First-principles data

## aqueous-phase [Fe(C<sub>2</sub>H<sub>3</sub>O<sub>2</sub>)(OH)(H<sub>2</sub>O)<sub>4</sub>], octahedral, quintet, ligand bound by 1 carboxyl O; ligand, in any protonation state: acetate
ωB97M-V/SMD//B3LYP-D4 with no outer waters results
highest occupied molecular orbital (HOMO) energy: -8.081 eV
LUMO level (possibly a diffuse orbital): 0.573 eV
continuum solvation free energy ΔG<sub>solv</sub>: -167.1 kJ/mol
dipole magnitude: 9.03 D

## aqueous [Ge(C6H4O2)(H2O)], trigonal pyramidal, singlet, ligand bound by 2 phenolic O; ligand, in any protonation state: catecholate
ωB97M-V/SMD//B3LYP-D4 with no outer waters results
highest occupied molecular orbital (HOMO) energy: -8.039 eV
LUMO level (possibly a diffuse orbital): 0.856 eV
continuum solvation free energy ΔG<sub>solv</sub>: -65.6 kJ/mol
dipole magnitude: 5.79 D

## aqueous-phase [Ta(H<sub>3</sub>SiO<sub>4</sub>)<sub>2</sub>(OH)<sub>4</sub>]−, octahedral, singlet, ligand bound by 2 O, protonated at O ×6; ligand, in any protonation state: silicate
ωB97M-V/SMD//B3LYP-D4 with no outer waters results
highest occupied molecular orbital (HOMO) energy: -10.620 eV
LUMO level (possibly a diffuse orbital): 0.576 eV
continuum solvation free energy ΔG<sub>solv</sub>: -319.9 kJ/mol
dipole moment (origin at the center of mass): 8.33 D